Within r2SCAN+U, BaF8Sn2V [P-1] is found to have a specific heat at constant volume at 298 K of 0.465 J g⁻¹ K⁻¹.